Crystal & Space group & Method & Result \\
\hline
LaTc2Si2B & P4/mmm & r2SCAN & average interband ε₂ between 800 and 2500 nm 33 \\
orthorhombic Y3Au2Zn2Si4 & Immm & r2SCAN & worst-axis ρ0λ 23.4 ×10⁻¹⁶ Ω m² \\
rhombohedral Na4AgAt5 & R-3m & r2SCAN+rVV10 & DOS effective mass md* of the conduction band 0.20 m_0; effective density of states for electrons at room temperature 2.3e+18 cm^-3; gap to the next-higher conduction band 1.03 eV; effective mass of holes 1.9 m_0; hole DOS mass mdh 3.9 m_0; effective valence band density of states (300 K) 1.9e+20 cm^-3 \\
orthorhombic La3Sc2Zn3 & Immm & r2SCAN & Drude plasma energy ħΩ_p 2.08 eV; r.m.s. Fermi speed 2.12 ×10⁵ m/s; interconnect figure of merit ρλ 26.4 ×10⁻¹⁶ Ω m²; minimum plasma frequency 1.23 eV; largest principal plasma frequency 2.76 eV; ρ × λ (best axis) 15.9 ×10⁻¹⁶ Ω m² \\
tetragonal Fe2BiO & I41/amd & r2SCAN & absolute local spin moment on Fe including SOC 2.88 μ_B \\
monoclinic Na2ZnSi3O8 & P21 & r2SCAN shifted to the HSE06 gap & refractive index n (λ → ∞) 1.55; high-frequency relative permittivity 2.41; refractive index n (λ = 589 nm) 1.57; long-wavelength birefringence 0.003; birefringence at 589 nm 0.003; Abbe number Vd 70 \\
tetragonal TiVFeRu & P4mm & r2SCAN & volume 13 A^3/atom \\
monoclinic CoPd6Cu & C2/m & r2SCAN & volume 14 A^3/atom \\
RuZnP & Pnma & r2SCAN & electric field gradient Vzz at Ru 1.87 ×10²¹ V/m²; Ru-site field-gradient asymmetry parameter 0.36; magnitude of CQ(Ru) 20.7 MHz; highest ν_NQR(Ru) 6.07 MHz; electric field gradient Vzz at Zn -2.47 ×10²¹ V/m²; Zn-site field-gradient asymmetry parameter 0.41 \\
monoclinic GeMoO2 & P2/c & r2SCAN+U & logarithmic volume derivative of the magnetic moment 0.67; bulk modulus 93.7 GPa \\
hexagonal Ba3Fe3Se7 & P63mc & r2SCAN+rVV10 & elastic shear modulus 8.9 GPa; Young modulus 24.3 GPa; Poisson ratio 0.37; ρ 5.02 g/cc; bulk modulus 29.9 GPa; universal anisotropy 0.74 \\
AgGa & R-3m & r2SCAN & 450 nm reflectance 78 %; 550 nm reflectance 79 %; 633 nm reflectance 80 %; 650 nm reflectance 80 % \\
Ga4SnTe7 & Pmn21 & r2SCAN+rVV10 & hole effective mass along [001] 0.77 m_0; a-axis hole mass mh,a 1.0 m_0; hole effective mass along the b axis 9.9 m_0 \\
PuMo2Si2C & P4/mmm & r2SCAN & average interband ε₂ between 800 and 2500 nm 37 \\
TiMo4 & R-3m & r2SCAN & closest Mo–Mo contact distance 2.69 Å; nearest-neighbour Ti–Mo distance 2.73 Å \\
SrAg5Te4 & Immm & r2SCAN+rVV10 & absorption cross section per particle volume (C_abs/V) for a small sphere immersed in water, 400 to 700 nm 6.1 μm²/μm³; absorption cross section per particle volume (C_abs/V) for a small sphere immersed in water, 700 to 1350 nm 9.7 μm²/μm³ \\
Zn2SnAs3 & Cc & r2SCAN+rVV10 & 46 component of the elastic stiffness tensor in Voigt notation -6.2 GPa \\
hexagonal La5CrPb3 & P-62m & r2SCAN & absolute local spin moment on Cr including SOC 3.76 μ_B \\
rhombohedral Ti6MoAl & R-3m & r2SCAN & D(EF) 0.92 per eV per atom \\
monoclinic Ba2MnZrS6 & P21/c & r2SCAN & average net Bader charge per Ba atom 1.52 e; average net Bader charge per Mn atom 1.39 e; average net Bader charge per Zr atom 2.14 e; average net Bader charge per S atom -1.10 e \\
SrAuIn2 & Cmcm & r2SCAN & Drude plasma energy ħΩ_p 4.07 eV; r.m.s. Fermi speed 7.27 ×10⁵ m/s; interconnect figure of merit ρλ 23.4 ×10⁻¹⁶ Ω m²; minimum plasma frequency 3.77 eV; largest principal plasma frequency 4.61 eV; ρ × λ (best axis) 18.1 ×10⁻¹⁶ Ω m² \\
trigonal KPbYCl6 & P-31c & r2SCAN shifted to the HSE06 gap + SOC & direct absorption onset at α = 1 μm⁻¹ 4.81 eV; calculated absorption threshold measured from the band-gap energy 0.04 eV; direct absorption onset at α = 10 μm⁻¹ 4.81 eV; direct optical absorption coefficient α at λ = 589 nm 0.00 per μm; η_max of an ideal 0.5 μm thick solar cell (direct transitions only) 0.0 % \\
orthorhombic Ag2PuCl6 & Pnnm & r2SCAN+U & E_f -1.4 eV/atom \\
rhombohedral Ti4Ru & R-3m & r2SCAN & L* value 80; color coordinate a* 0.00; yellowness (b*) 0.00; CIELAB chroma 0.00 \\